Simulation summary

With r2SCAN on HSE06 geometries, we obtain for a substitutional manganese impurity at the hafnium site in hafnium zirconate (HfZrO$_{4}$) (space group No. 7) (polar orthorhombic phase, Hf and Zr in alternate (001) planes, charge 0, spin 3/2, about C1 symmetry, nucleus: Hf with 7 O at 2.02 to 2.37 Å, 3.43 Å from the atom with the most spin) a spin-up minus spin-down electron count in the atom's Voronoi cell of 0.002 electrons.
With r2SCAN+rVV10//rev-vdW-DF2, we obtain for the reaction TiCl* → Ti* + Cl* on Si/Ti-terminated Ti5Si3(0001) (remark: this method puts whole depositions too far uphill; run without spin, with rev-vdW-DF2's change with spin added; the program warned about an electronic state) a reaction energy with each species adsorbed separately of -0.39 eV.
With rev-vdW-DF2, we obtain for an adlayer of Cp on Al/Cu-terminated η2-CuAl(001) (axes b < c < a) (in-plane cell area 1.23 nm²) a φ (coverage 3.2 nm⁻²) of 4.07 eV, a mean atoms-in-molecules (Bader) net charge per adsorbate at 3.2 per square nanometre of -0.68 e, a φ (coverage 4.1 nm⁻²) of 4.33 eV, a mean atoms-in-molecules (Bader) net charge per adsorbate at 4.1 per square nanometre of -0.70 e, a φ (coverage 4.9 nm⁻²) of 4.27 eV and a mean atoms-in-molecules (Bader) net charge per adsorbate at 4.9 per square nanometre of -0.71 e.
With HSE06, we obtain for a substitutional beryllium impurity at the gallium site in gallium(III) nitride (GaN) (charge 0, spin 1/2, about C3v symmetry, nucleus: Ga with 4 N at 1.95 Å, 2.98 Å from the atom with the most spin) a ⁶⁹Ga quadrupole coupling constant of 1.24 MHz, an electric field gradient asymmetry parameter of 0.00, a spin-up minus spin-down electron count in the atom's Voronoi cell of -0.003 electrons, a p-orbital spin population in the atom's PAW sphere of -0.002 electrons and an atomic d spin population ρ$_{d}$ (PAW sphere) of -0.001 electrons.
Calculations on the reaction Ge-Se + H2 → Ge-H + H-Se of one molecule with one Ge-Se bond in amorphous GeSe (at one 2.48 Å bond picked for a low transition state, with the attacked Ge bonded to 2 Se and 2 Ge, and the leaving Se to 2 Ge at an angle of 86° to the bond, before the molecule comes) with r2SCAN+rVV10 (remark: a learned potential made the glass) yield a net atomic charge on the attacked Ge (Bader) of 0.43 e and a partial charge (Bader) on the leaving Se of -0.54 e.
With r2SCAN+rVV10//rev-vdW-DF2, we obtain for the reaction SiH$_{2}$I$_{2}$* → SiH$_{2}$I* + I* on Si-terminated NbSi$_{2}$(10$\bar{1}$2) precovered with 3.9 N(CH$_{3}$)$_{2}$ per nm² (in-plane cell area 1.53 nm²) (remark: the same calculation in rev-vdW-DF2 missed its lab check on clean surfaces' barriers; an adsorbed state may be short-lived; it may split as it lands; the layer rearranges into a higher form than its reference, and a lower one may exist; only an estimate, as no saddle converged) an E$_{a}$ from the adsorbed reactant of 0.70 eV.
Calculations on an O atom (bonded to 1 Ga and 3 Zn; 2.75 Å from the defect) at an O vacancy with one H 2.2 Å away (charge -1; as H on metal; the missing O was bonded to 1 Ga and 3 Zn; the metals nearest to the vacant site are Ga at 1.5 Å, Zn at 1.7 Å, Zn at 1.8 Å, Zn at 2.0 Å and Ga at 3.3 Å) in amorphous GaZnO_x (Ga/Zn = 1/1) with r2SCAN (remark: not checked against measurements; a learned potential made the glass; metals trap two of the electrons; without the cell's charged background, about 0.2 eV higher per unit of positive charge; with the core hole its sign may differ) yield an initial-state O 1s core-level shift (CLS) from the mean O binding energy in the defect-free film of 0.42 eV and an O 1s binding energy shift in the initial-state approximation, relative to the same atom without the defect of -0.04 eV.
Calculations on a bilayer of GaSe-type Ga2SSe (Se-Ga-Ga-S from the bottom) on GaS in AbbA BccB stacking (stacking written from the bottom layer up, anion sites capitalized, lattice mismatch fully accommodated by strain) with HSE06-D3(BJ) on r2SCAN+rVV10 geometries (remark: not checked against measurements) yield an electrostatic potential difference (vacuum above minus vacuum below) of -220.2 mV.
Calculations on SiF$_{2}$* dissociation to SiF* and F* on Mo/Si-terminated t-MoSi$_{2}$(110) with rev-vdW-DF2 (remark: not checked against measurements) yield a reaction energy with each species adsorbed separately of 0.43 eV.
With transition-state theory with Eckart tunneling on ωB97M-V//ωB97X-D3(BJ), we obtain for the homogeneous gas reaction Si(CH$_{3}$)$_{4}$ + SiF$_{2}$ → CH$_{3}$Si(CH$_{3}$)$_{2}$SiF$_{2}$CH$_{3}$ (bond insertion) (remark: this method missed its lab check on rates; may be far slower at low pressure) a log10 of the reaction efficiency k/k$_{coll}$ at 100 °C in the high-pressure limit of -25.6, a log10 of the reaction efficiency k/k$_{coll}$ at 200 °C in the high-pressure limit of -21.3, a log10 of the reaction efficiency k/k$_{coll}$ at 300 °C in the high-pressure limit of -18.5 and a log10 of the reaction efficiency k/k$_{coll}$ at 400 °C in the high-pressure limit of -16.5.
Calculations on a surface Ni atom (bonded to 5 Si, and to Ti of the adsorbate; 0.1 Å below the adsorbate-free surface's top heavy atom) beside reacted TiBr4 (split into Br3Ti (on Ni and Si) and Br (on Si)) on bare NiSi (010) substrate (Pnma axes, b < a, c) (adsorbed at an areal density of 0.89/nm²) with PBEsol ΔSCF on r2SCAN+rVV10 geometries (remark: its lab check passed, but had no case like this; the thin slab distorts; the surface is metastable, as it has a lower form; other products may be lower) yield a Ni 2p3/2 binding energy shift relative to the substrate peak of -0.28 eV.
With PBE0-D3(BJ)//ωB97X-D3(BJ), we obtain for the protonolysis reaction BI(CH$_{3}$)$_{2}$(g) + HI(g) → BI$_{2}$CH$_{3}$(g) + CH$_{4}$(g) a ΔH$_{rxn}$ at 298 K of -50.8 kJ mol⁻¹.
Calculations on an ordered monolayer of the carboxylic acid C12H24O3 (R-COOH → RCOO* + ½ H2, R = 11-hydroxyundecyl) on bare Co(0001) with r2SCAN+rVV10 on rev-vdW-DF2 geometries (remark: this kind of calculation missed its lab check) yield a coverage Γ of lowest E per molecule (tested at 3.81, 4.76 and 5.44) of 5.44 molecules/nm².
Calculations on the etch step (*O)2SiCl2 + HCl(g) + H2O(g) → (*O)SiCl3 + *OH + H2O(g) (HCl breaking the Si-O back bond, with H2O as the proton's relay) on α-quartz SiO2(0001) with 9.7 geminal silanols per nm² (1.44 nm² cell) with HSE06-D3(BJ)//r2SCAN+rVV10 with a CCSD(T) cluster correction (remark: r2SCAN+rVV10 missed its lab check on barriers; a lower path may exist; a proton is already shared or passed in the adsorbed state) yield an activation energy from the adsorbed state of 2.24 eV.
Calculations on a surface W atom (bonded to 10 W, and to N of the adsorbate; 0.2 Å above the adsorbate-free surface's top heavy atom) beside intact adsorbed HfCp(NMe2)3 on clean (110) surface of tungsten (adsorbed at an areal density of 0.88/nm²) with r2SCAN ΔSCF on r2SCAN+rVV10 geometries (remark: its lab check passed, but had no case like this; partly dissociated, with a bond stretched by over 18%) yield a W 4f7/2 core-level binding energy (CLBE, Fermi-level reference, aligned to one measured peak) of 31.30 eV, a W 4f7/2 binding energy shift relative to the substrate peak of -0.10 eV, an initial-state W 4f7/2 chemical shift referenced to the substrate signal of 0.06 eV and a core-hole screening contribution to the W 4f7/2 BE shift relative to the substrate signal of -0.16 eV.
With r2SCAN on HSE06 geometries, we obtain for Cd on Ga's site in beta-Ga2O3 (space group C2/m) (charge 0, spin 1/2, on the Ga site with 6 O at a mean 2.00 Å, about C1 symmetry, nucleus: O with 2 Ga at 1.88 to 2.02 Å and 1 Cd at 2.17 Å, with the most spin) (remark: in a test radical the isotropic part was over 25% off the all-electron value) a ¹⁷O isotropic hyperfine coupling constant of -54.1 MHz and a ¹⁷O dipolar hyperfine coupling T (A∥ = a$_{iso}$ + 2T) of -62.3 MHz.